{"formula": "aqueous cleavage of the Ga-O bond of Ga(OH)2(H2O)-OSn(OH)3 (a cluster model of an oxide of In, Ga, Zn or Sn, such as IGZO or ITO) by HF2⁻", "case": "3 further explicit waters, etchant at 1 mol/L, a path on which the metal first binds the new group", "xc": "ωB97M-V/SMD//B3LYP-D4", "remark": "this method missed its lab check; includes the metal's uptake of water; the metal may hold too few waters; forms with a further bridge, which can be much lower, were left out", "electronic energy of the first intermediate (bond intact, new non-water ligand on the metal) relative to the separated reactants [kJ/mol]": -171.6, "ZPE-uncorrected electronic energy of TS2 relative to separated reactants, Ga-F forming plus H transfer [kJ/mol]": -163.4, "electronic energy of the second intermediate (bond intact, new non-water ligand on the metal) relative to separated reactants [kJ/mol]": -197.4, "electronic energy of TS3 (Ga-O bond cleavage) relative to the separated reactants [kJ/mol]": -162.1}
{"formula": "interstitial H in amorphous In-Ga-Sn-O with an In:Ga:Sn atomic ratio of 4:1:1", "case": "mean over samples", "xc": "HSE06 (relaxed in HSE06)", "remark": "a learned potential made the glass; the activation energy is too high, to judge by measurements on In-Ga-Zn oxides", "long-range diffusion barrier relative to the most stable site, q = +1 [eV]": 1.42}
{"formula": "V_S + 2H defect close to the a-HfO2/1L-MoS2 interface", "case": "1.5 Å into the monolayer MoS2 from interface 1", "xc": "r2SCAN+rVV10", "remark": "one site in one model; the passivant doesn't stay bonded at the defect; its depth differs with its charge; not checked against measurements", "passivation energy relative to molecular H2, EF at mid-gap of single-layer MoS2, negative when exothermic [eV]": -2.18}
{"formula": "aqueous-phase oxidation of the Ge-Ge bond of GeH(GeH3)2-GeH3 (Ge cluster model) by H2O2 + NH3", "case": "3 further explicit waters, etchant at 1 mol/L, its parts already together, one-step oxidation", "xc": "ωB97M-V/SMD//B3LYP-D4", "remark": "this method missed its lab check; ωB97M-V's barriers for Ge and SiGe are far above those from measured etch rates", "Gibbs free energy barrier at 25 °C (largest rise from the reactants or any preceding minimum) [kJ/mol]": 145.4, "lg(k/s⁻¹) per bond from Eyring theory at 25 °C and c(preassociated etchant) = 1 mol/L": -12.7}
{"formula": "monoclinic HfO2", "sg": "P21/c", "case": "Sc on Hf's site next to Sn on Hf's site, charge 0, spin 1/2, about C1 symmetry, nucleus: O with 2 Hf at 2.14 to 2.23 Å and 1 Sc at 2.19 Å, with the most spin", "xc": "PBEsol on HSE06 geometries", "isotropic part of the ¹⁷O hyperfine tensor [MHz]": -18.3, "axial component of the ¹⁷O hyperfine tensor, (A∥ − A_iso)/2 [MHz]": -71.9, "¹⁷O quadrupole coupling constant [MHz]": -7.64, "spin-up minus spin-down electron count in the atom's Voronoi cell [electrons]": 0.494}
{"formula": "2H-MoTe2 (P63/mmc) with P on 1.56% of the Te sites (4.1×10²⁰ cm⁻³)", "case": "bulk layered crystal, periodic array of neutral dopants, at the undoped r2SCAN+rVV10 lattice, no spin-orbit coupling", "xc": "LAK on r2SCAN+rVV10 geometries", "remark": "not checked against measurements; the valence band edge is ill-defined", "energy of the lowest minority-spin VBM-derived level relative to the undoped VBM [eV]": -0.185, "spectral weight of the lowest-lying minority-spin level derived from the valence-band edge [%]": 46, "doping-induced valence-band-edge shift ΔEv for the second-lowest split component (minority spin) [eV]": 0.272, "minority-spin spectral weight carried by the second-lowest level arising from the splitting of the valence band maximum (VBM) [%]": 52}
{"formula": "silicon (Si)", "case": "tantalum at an interstitial site (Ta_i), charge +2, 3 unpaired electrons, no free-carrier scattering", "xc": "HSE06 (partly with r2SCAN force constants) + T-matrix and Boltzmann transport", "remark": "the same calculation in r2SCAN missed its lab check on dopants that give free carriers; leaves out scattering by the defect's spin or reorientation", "lattice contribution to the thermal conductivity at 300 K with 1 × 10¹⁷ defects per cm³ [W/mK]": 172, "lattice component of the thermal conductivity at 300 K with 1 × 10¹⁸ defects per cm³ [W/mK]": 162, "lattice thermal conductivity at 300 K for a defect concentration of 1 × 10¹⁹ cm⁻³ [W/mK]": 118, "phonon thermal conductivity at 300 K and a defect density of 1 × 10²⁰ cm⁻³ [W/mK]": 49.9}
{"formula": "Ge at the (11-23)[1-100] symmetric tilt grain boundary in hcp Ru", "case": "substituting for Ru 0.6 Å from the boundary plane, one solute atom per 0.83 nm²", "xc": "DFT (r2SCAN)", "remark": "this method missed its lab check", "segregation energy from substitutional solution in bulk ruthenium (negative when the solute is bound) [eV]": -1.06}
{"formula": "amorphous In2O3", "case": "reaction In-O + H2S → In-SH + H-O of one molecule with one In-O bond, at one 2.32 Å bond picked for a low product, with the attacked In bonded to 5 O, and the leaving O to 4 In at angles of 90°, 105° and 135° to the bond", "xc": "PBE0-D3(BJ) on r2SCAN+rVV10 geometries", "remark": "a learned potential made the glass", "computed zone-center band gap of the bare supercell before adding the molecule [eV]": 2.84}
{"formula": "amorphous In-Ga-Zn oxide (In:Ga:Zn = 1:4:1)", "case": "Ga atom (bonded to 5 O at 1.85 to 2.17 Å), defect-free, quenched sample 6", "xc": "LAK on r2SCAN geometries", "remark": "such values missed their lab check; a learned potential made the glass", "⁷¹Ga quadrupole coupling C_Q (eQV_zz/h) [MHz]": -30.8}
{"formula": "Fe_3 on 2D hexagonal BN (monolayer)", "case": "lowest form found, unreacted with the surface", "xc": "r2SCAN+rVV10", "remark": "this method missed its lab check", "cluster binding energy per atom vs. separated adatoms on the surface (positive = bound) [eV]": 1.35, "binding energy of one atom to the rest of the adsorbed cluster, relative to an isolated adatom (positive if bound) [eV]": 2.42, "E_f/atom, referenced to the bulk metal [eV]": 3.15, "per-atom atomisation energy of the adsorbed cluster into gas-phase atoms, leaving the clean slab [eV]": 1.74}
{"formula": "adsorbate-free Ta(110) surface", "case": "ordered monolayer of the carboxylic acid C8H8O2 (R-COOH → RCOO* + ½ H2, R = benzyl), 4.35 molecules per nm², 2 per cell", "xc": "rev-vdW-DF2", "remark": "this kind of calculation missed its lab check; such tilts were far too large; a carboxylate has bent over, and binds through its carbon too", "average chain tilt angle with respect to the surface normal [degrees]": 33.5}
{"formula": "amorphous In-Ga mixed oxide with a molar In-to-Ga ratio of 3:1", "case": "Ga atom (bonded to 4 O; to 5 O without the defect; 2.35 Å from the defect) at an O vacancy (charge 0; the missing O was bonded to 2 In and 2 Ga; nearest metals Ga at 1.7 Å, In at 2.3 Å, Ga at 2.4 Å, In at 2.5 Å and Ga at 3.5 Å)", "xc": "DFT (r2SCAN)", "remark": "not checked against measurements; a learned potential made the glass; the structure isn't a minimum in HSE06; it may ionize in a larger cell; with the core hole its sign may differ", "Ga 1s binding energy shift without final-state effects, relative to the Ga average in the defect-free film [eV]": 0.51, "change in the atom's initial-state Ga 1s binding energy on introducing the defect [eV]": 0.25}
{"formula": "aqueous reaction of H3PO4 with Hf(OH)3-NHHf(OH)3 (a model cluster for the oxidised surface of hafnium nitride) that breaks the Hf–N bond", "case": "3 further explicit waters, etchant at 1 mol/L, a path on which the metal first binds the new group", "xc": "ωB97M-V/SMD//B3LYP-D4", "remark": "this method missed its lab check; another path, with a much lower barrier, may be taken instead; rough, as its top isn't a saddle; the metal has fewer neighbors than in many solids, so may react far more easily than its film; the metal may hold too few waters; ωB97M-V's barriers on metals are below measured ones; forms with a further bridge, which can be much lower, were left out", "contribution of implicit solvation to the free energy of activation at 25 °C [kJ/mol]": -15.2, "thermal contribution to the activation enthalpy (excluding zero-point energy) at 25 °C [kJ/mol]": 3.1, "entropic barrier −TΔS‡ at 25 °C [kJ/mol]": -7.4}
{"formula": "bare AlN(10-10)", "case": "Co atom (in C12H10Co2O6; bonded to 6 C) of reacted dicobalt hexacarbonyl tert-butylacetylene (rearranged), coverage 0.59 per nm²", "xc": "r2SCAN ΔSCF on r2SCAN+rVV10 geometries", "remark": "not checked against measurements; other products may be lower; less sure for a transition metal in a compound", "initial-state part of the Co 2p3/2 shift (relative to Co bonded to 5 C and Co in gaseous CCTBA) [eV]": 0.09}
{"formula": "NF3 adsorption on fluorinated bixbyite Y2O3(111), bridging F coverage 3.1 nm⁻²", "case": "coverage 0.52 per nm², intact", "xc": "rev-vdW-DF2//r2SCAN+rVV10", "remark": "not checked against measurements; at best metastable, as a reacted form is lower in r2SCAN+rVV10", "Ead (negative values indicate attraction to the surface) [eV]": -0.33}